First-principles data

ordered AlSb0.75As0.25 [P-43m, #215], Be incorporated on the Al sublattice, chemically ordered alloy, growth conditions giving the lowest formation energy, Δμ(Be) = 0 eV, Δμ(Al) = -0.48 eV with respect to elemental Be and Al | r2SCAN+rVV10 with HSE06 band edges + a hydrogenic model with r2SCAN's band mass (remark: not checked against measurements) | formation energy with Fermi level at valence band top (charge 0): 0.97 eV
ScAl7N8 [Cm], interstitial Pd, an ordered alloy, in the growth that favours it most, with chemical potentials relative to the elements of -0.13 eV for Pd | r2SCAN with HSE06 band edges (remark: a lower state may be missing; not converged with the cell's size; the host itself is unstable; the chemical potentials are unsure; not checked against measurements) | formation energy with Fermi level at valence band top (charge 0): 5.21 eV | formation energy with Fermi level at valence band top (charge -1): 10.43 eV | formation energy with Fermi level at valence band top (charge -2): 15.71 eV | formation energy with Fermi level at valence band top (charge -3): 21.32 eV | formation energy with Fermi level in mid gap: 5.21 eV
HfSiO4 (hafnium silicate) [I41/amd, #141], N incorporated on the O sublattice, Δμ_i = 0 for all elements, relative to the elemental phases | DFT-HSE06 (remark: an unsure finite-size correction; not checked against measurements) | formation energy with Fermi level at valence band top (charge +5): -1.04 eV
ZnSe (zinc selenide), Ge incorporated on the Se sublattice, Δμ_i = 0 for all elements, relative to the elemental phases | DFT-HSE06 (remark: not checked against measurements) | formation energy with Fermi level at valence band top (charge +4): 2.43 eV